Simulation summary

At the r2SCAN+U level, Cs<sub>2</sub>NpI<sub>4</sub>Cl<sub>2</sub> [C2/m] shows a largest spin moment within a sphere of 2.94 μB.
At the HSE06 level, Sr<sub>2</sub>CoScAsO<sub>3</sub> [P4/nmm] shows a sizes of the largest moments within atomic spheres (Co) of 1.28 μB and a sizes of the largest moments within atomic spheres (As) of 0.13 μB.
At the r2SCAN level, Sr<sub>3</sub>Pd<sub>3</sub>Ga<sub>8</sub> [Immm] shows a reflectance (450 nm) of 56 %, a reflectance (550 nm) of 59 %, a reflectance (633 nm) of 58 % and a reflectance (650 nm) of 59 %.
According to r2SCAN, V<sub>3</sub>B<sub>2</sub> [P4/mbm] has a mean Bader charge (V) of 0.88 e and a mean Bader charge (B) of -1.32 e.
At the r2SCAN level, CuCo4InSe8 [F-43m] shows a bulk over shear modulus of 2.12, a longitudinal sound speed of 4.82 km/s, a transverse sound speed of 2.59 km/s, a mean sound speed of 2.89 km/s, a Debye temperature of 323 K and a minimum lattice thermal conductivity of 0.78 W/(m K).
According to r2SCAN, Ti<sub>5</sub>Co<sub>4</sub>Pd [P4/mmm] has a log moment slope with log volume of 2.39 and a hydrostatic bulk modulus of 159 GPa.
At the r2SCAN+rVV10 level, Ba<sub>2</sub>BiAs<sub>2</sub> [Cmmm] shows a reflectance (450 nm) of 42 %, a reflectance (550 nm) of 35 %, a reflectance (633 nm) of 40 % and a reflectance (650 nm) of 39 %.
According to r2SCAN shifted to the HSE06 gap+SOC, US2O9 [P-1, No. 2] has an onset of direct absorption at 1 per μm of 4.32 eV, a theoretical onset above band gap of 0.09 eV, an onset of direct absorption at 10 per μm of 5.25 eV, a direct absorption at 589 nm of 0.00 per μm and an efficiency of an ideal solar cell 0.5 μm thick by direct absorption of 0.0 %.
At the r2SCAN+rVV10 level, MgHgTe<sub>2</sub> [C2/c] shows an electron mass (along c) of 0.32 m_e, an electron mass (along b) of 0.55 m_e and an electron mass (normal to the bc plane) of 0.56 m_e.
According to r2SCAN+rVV10 shifted to the HSE06 gap, C<sub>18</sub>H<sub>22</sub>N<sub>2</sub>O<sub>6</sub> [C2] has a refractive index at long wavelengths of 1.74, an electronic permittivity of 3.04, a refractive index at 589 nm of 1.87, a birefringence at long wavelengths of 0.447, a birefringence at 589 nm of 0.716 and an onset of direct absorption at 1 per μm of 2.53 eV.
According to HSE06, AgSeF<sub>5</sub> [Pnma] has a theoretical least direct gap of 5.25 eV, a theoretical band gap with spin-orbit coupling of 5.09 eV and a theoretical least direct gap with spin-orbit coupling of 5.11 eV.
At the r2SCAN+U level, Mg<sub>6</sub>NiMnO<sub>8</sub> [P4/mmm] shows a shear modulus of 118 GPa, a Young's modulus of 288 GPa, a Poisson ratio of 0.22, a density of 4.22 g/cm³, a hydrostatic bulk modulus of 169 GPa and a universal anisotropy index of 0.09.
According to r2SCAN, Mn<sub>4</sub>Co<sub>8</sub>Al<sub>3</sub>Ge [R-3m] has a magnetisation of 1.11 T and a spin polarisation at Fermi level of 60 %.
At the r2SCAN level, Mg<sub>3</sub>H<sub>5</sub>F [P2/m] shows a theoretical band gap of 4.65 eV.
At the r2SCAN+rVV10 shifted to the HSE06 gap level, C<sub>22</sub>H<sub>8</sub>F<sub>8</sub>I<sub>4</sub> [P-1] shows a refractive index at long wavelengths of 1.86, an electronic permittivity of 3.47, a refractive index at 589 nm of 1.93, a birefringence at long wavelengths of 0.260, a birefringence at 589 nm of 0.293 and a Abbe number of 17.
According to r2SCAN, Ba<sub>6</sub>Ag<sub>5</sub>Sn [Immm] has a permittivity at 633 nm (ε1) of 0.91 and a permittivity at 633 nm (ε2) of 6.7.